DFT results

Within DFT (r2SCAN), RhNiLa$_{3}$ (space group C2/m) is found to have a field gradient Vzz (Ni) of -5.86 ×10²¹ V/m², a field gradient's asymmetry (Ni) of 0.38, a quadrupole coupling size (Ni) of 22.9 MHz, a highest NQR line (Ni) of 11.8 MHz, a field gradient Vzz (Rh) of -2.94 ×10²¹ V/m² and a field gradient's asymmetry (Rh) of 0.01.
C20H24CuN18O8 (space group P-1) was studied in r2SCAN+rVV10, where its elastic constant (C11) equals 25.5 GPa, its elastic constant (C12) equals 17.1 GPa, its elastic constant (C13) equals 15.2 GPa, its elastic constant (C22) equals 31.8 GPa, its elastic constant (C23) equals 14.1 GPa and its elastic constant (C33) equals 29.0 GPa.
CdV$_{2}$O$_{10}$P$_{2}$ (space group Fdd2) was studied in r2SCAN+U, where its hole mass (along c) equals 3.6 m_e, its hole mass (along a) equals 11 m_e and its hole mass (along b) equals 17 m_e.
Within DFT (r2SCAN), Cs3ZnF5 (space group I4/mcm) is found to have an electron mass (in the ab plane) of 0.56 m_e and an electron mass (along c) of 0.49 m_e.